DFT results

PBEsol predicts that monoclinic In2Ag8Mg (space group #12) has a D(E) averaged from about 0.4 eV below to about 0.4 eV above E_F of 0.273 states/eV per atom. OFR2 predicts that Sc3Cu4Si4 (space group C2/m) has a D(E) averaged from about 0.4 eV below to about 0.4 eV above E_F of 0.254 states/eV per atom. r²SCAN gives tetragonal Pt12W2Mo (space group #87) a D(E) averaged from about 0.4 eV below to about 0.4 eV above E_F of 0.808 states/eV per atom and an excess enthalpy over a mechanical mixture of I4/m MoPt4 and I4/m WPt4 of -0.231 meV atom⁻¹. r²SCAN+SOC gives tetragonal W2Nb5 (space group #139) a D(E) averaged from about 0.4 eV below to about 0.4 eV above E_F of 0.963 states/eV per atom. HISS gives tetragonal GaZn2Ru4Ge (space group #123) a D(E) averaged from about 0.4 eV below to about 0.4 eV above E_F of 0.753 states/eV per atom. rev-vdW-DF2 predicts that Rh5Ge2Si (space group Pbam) has a D(E) averaged from about 0.4 eV below to about 0.4 eV above E_F of 0.515 states/eV per atom. r²SCAN gives a neutral Ba vacancy in BaAgSi (space group Immm) (24-atom cell) a D(E) averaged from about 0.4 eV below to about 0.4 eV above E_F of 0.551 states/eV per atom. MGGAC gives B substituting for C in CaC6 (space group P63/mmc) (2.08% B) a D(E) averaged from about 0.4 eV below to about 0.4 eV above E_F of 0.183 states/eV per atom. r²SCAN gives triclinic WSc7Si16 (space group #2) (close dopant pair) a D(E) averaged from about 0.4 eV below to about 0.4 eV above E_F of 0.300 states/eV per atom and a pair association energy (negative favors association) of -0.068 eV. HSE06 predicts that hexagonal CuPdSr2As2 (space group #187) (remark: doubtful) has a D(E) averaged from about 0.4 eV below to about 0.4 eV above E_F of 0.200 states/eV per atom. HSE12 predicts that I_{Se} (4-fold site) in hexagonal Ti3Se4 (space group #176) (1 of 16 replaced) has a D(E) averaged from about 0.4 eV below to about 0.4 eV above E_F of 0.302 states/eV per atom. HSE06 gives a neutral Bi-on-La antisite in La2Pd2Bi (space group P4/mbm) (30-atom cell) a D(E) averaged from about 0.4 eV below to about 0.4 eV above E_F of 0.455 states/eV per atom. PBEsol+SOC predicts that tetragonal InPt2Np2 (space group #127) (remark: not the ground state) has a D(E) averaged from about 0.4 eV below to about 0.4 eV above E_F of 2.354 states/eV per atom, a max. atomic spin moment m_s of 3.023 μ_B and a maximum absolute m_orb over all atomic sites of 3.118 μ_B. PBEsol predicts that B_{N} in hexagonal Mo2ZrN3 (space group #193) (5.56% B doping) has a D(E) averaged from about 0.4 eV below to about 0.4 eV above E_F of 0.409 states/eV per atom. HSE06 gives Cd_{Ge} in A15 Cr3Ge (1 of 8 replaced) a D(E) averaged from about 0.4 eV below to about 0.4 eV above E_F of 0.543 states/eV per atom. r²SCAN gives trigonal Ga2AgPd2Sc (space group #164) a D(E) averaged from about 0.4 eV below to about 0.4 eV above E_F of 0.424 states/eV per atom. r²SCAN gives neutral Va_{W} (15-fold site) in rhombohedral W4V9 (space group #166) (52-atom host supercell) a D(E) averaged from about 0.4 eV below to about 0.4 eV above E_F of 0.863 states/eV per atom. LDA predicts that neutral Cu_{In} in monoclinic In2Cu9Ti (space group #12) (36-atom host supercell) has a D(E) averaged from about 0.4 eV below to about 0.4 eV above E_F of 0.530 states/eV per atom. r²SCAN gives Nb_{Sn} in cubic Sn2Ir (space group #225) (1 of 16 replaced) a D(E) averaged from about 0.4 eV below to about 0.4 eV above E_F of 0.375 states/eV per atom. HSE12s gives Cd_{In} in tetragonal InPt2ScSr (space group #119) (1 of 5 replaced) a D(E) averaged from about 0.4 eV below to about 0.4 eV above E_F of 0.498 states/eV per atom. r²SCAN gives monoclinic Pd2WHfZr4Si8 (space group #8) (remark: doubtful: the cells may differ in a second way, such as a distortion that only some of them made, so their differences needn't come from the stated change) a D(E) averaged from about 0.4 eV below to about 0.4 eV above E_F of 0.433 states/eV per atom and an excess enthalpy over a mechanical mixture of Pm Zr2HfPdSi4 and Pm Zr2WPdSi4 of 30.77 meV atom⁻¹. PBEsol gives Y substituting for Ca in CaCu2Zn3 (space group P6/mmm) (1 in 6) a D(E) averaged from about 0.4 eV below to about 0.4 eV above E_F of 0.449 states/eV per atom. BLYP gives Cr_{V} in trigonal V2HfSr3O9 (space group #164) (1 of 4 replaced) a D(E) averaged from about 0.4 eV below to about 0.4 eV above E_F of 0.230 states/eV per atom, a spin polarization around the Fermi energy of 30.04 %, a net μ_spin per cell of 4.737 μ_B and a max. atomic spin moment m_s of 2.446 μ_B. PBEsol gives monoclinic PbSnPd6Mg4 (space group #12) a D(E) averaged from about 0.4 eV below to about 0.4 eV above E_F of 0.368 states/eV per atom, a VRH shear modulus G of 34.32 GPa, a Young's modulus E in the Hill approximation of 93.61 GPa, an excess enthalpy over a mechanical mixture of P-3m1 Mg2Pd3Sn and P-3m1 Mg2Pd3Pb of -0.448 meV atom⁻¹, a Poisson's ratio (Voigt–Reuss–Hill average) of 0.364 and a longitudinal sound velocity v_l (polycrystalline) of 4.240 km/s.